Within a mean-field microkinetic model on optB88-vdW//rev-vdW-DF2 (worse than guessing on published processes), thermal atomic layer deposition of Mo on Mo(110) using Mo(C₆H₆)(CO)₃, O₃ and H₂, pulsed in that order (doses: 10 Pa for 2 s then 100 Pa for 10 s then 100 Pa for 10 s, with 5 s purges) (remark: this model missed its lab check; the model has no sink for the precursor's carbon, so any that stays limits growth; saturation is unsure, as dense layers rebuild the surface; self-limited growth; the precursor alone deposits more if its residues can form a compound; growth that counts as self-limited may still rise with the dose) is found to have a net Mo growth per cycle (400 °C) of 30 atoms/nm².
Within collision-limit rate theory on ωB97M-V//ωB97X-D3(BJ), the metathesis reaction Al(CH₃)₂Cl + AlH(CH₃)₂ → AlH(CH₃)Cl + Al(CH₃)₃ in the gas phase (remark: not checked against measurements; no saddle was found, and the real rate may be far lower; the pair may be trapped as a complex) is found to have a log10 of an upper bound on the reaction probability per collision (100 °C, high-pressure limit) of -1.0, a log10 of an upper bound on the reaction probability per collision (200 °C, high-pressure limit) of -0.9, a log10 of an upper bound on the reaction probability per collision (300 °C, high-pressure limit) of -0.8 and a log10 of an upper bound on the reaction probability per collision (400 °C, high-pressure limit) of -0.7.
Intact adsorbed BCl3 on Si₃N₄(0001) (β phase, NH₂: 6.0 nm⁻², NH: 6.0 nm⁻²) (areal coverage of 0.67 per square nanometer) was studied in r2SCAN on r2SCAN+rVV10 geometries, where its shift of the vacuum level by the adsorbate (relative to the adsorbate-free surface) equals 1.29 eV.
Within rev-vdW-DF2, Rh(cyclo[CCHCHCHCH])(CH2CHCHCH2) adsorbed on Rh(211) is found to have a net Bader charge on the adsorbate of -0.29 e, a work function change on adsorption (one adsorbate per 1.78 nm²) of -0.68 eV and a highest harmonic wavenumber of the adsorbate of 3112 cm-1.